With LDA, we obtain for P(Sn) (site 2 of 4) in Sn2GeSi2 (P1) (1 in 12) (remark: doubtful: it includes the strain energy of another functional's geometry) a substitutional energy of 0.27 eV.
Calculations on Nb substituting for Ti (site 3 of 3) in Ti5B6 (Cmmm) (1 in 20) with HSE06 (remark: doubtful: the average over energy may be far from the value at the Fermi level itself, and can even change the other way) yield a mean density of states in a window of roughly ±0.4 eV centred on EF of 0.291 states/eV per atom.
With PBEsol, we obtain for the (10-11) surface of Rb2HfCl6 (R-3) (11.6 Å film) a specific surface energy of 0.06 J m-2.
Calculations on Na(Si) in YSi2 (P6/mmm) (4.17% Na) with r2SCAN yield a mean density of states in a window of roughly ±0.4 eV centred on EF of 0.445 states/eV per atom.
With PBEsol, we obtain for a (100)-cut slab of Ga2Co2Sr (about 10 Å thick) a workfunction of 3.45 eV.
With HSE06, we obtain for the (11-20) surface of InGa4As2Sb3 (R3m) (8.5 Å film) (remark: doubtful: it includes the strain energy of another functional's geometry) a specific surface energy of 0.51 J m-2.
Calculations on the (100) Sn2CuPdLa surface (P4/nmm) (4.5 Å film) with HSE06 yield a theoretical Eg of 0.00 eV.
With HISS, we obtain for the (110) Al5TaTi4 surface (P4/mmm) (7.9 Å film) (remark: doubtful: it includes the strain energy of another functional's geometry) a specific surface energy of 2.05 J m-2.
With rVV10, we obtain for As(Sb) (site 3 of 4) in Ga4HgSb4Te (R3m) (1 in 16) (remark: doubtful: it includes the strain energy of another functional's geometry) a substitutional energy of -0.14 eV.
Calculations on Sc(Mg) in Pb2Mg2K3Cs (Pm) (1 in 8) with HSE06 (remark: doubtful: it includes the strain energy of another functional's geometry) yield a substitutional energy of 0.96 eV.
With LDA, we obtain for As substituting for S in InGaSSe (C2/m) (1 in 6) (remark: doubtful) a cell spin magnetic moment of 0.306 μ_B and a largest on-site spin moment of 0.067 μ_B.
Calculations on a neutral Pd vacancy (8-fold site) in Ca3HfPd4 (P4/mmm) (32-atom cell) with LDA (remark: doubtful) yield a mean density of states in a window of roughly ±0.4 eV centred on EF of 0.525 states/eV per atom.